[rev-vdW-DF2] CH3* on Ru(0001) at an EtCp precoverage of 1.9 nm⁻², slab cell with a surface area of 1.59 nm²: closest C(ads)–Ru(surf) contact = 2.29 Å, r(C–H) within the adsorbate = 1.12 Å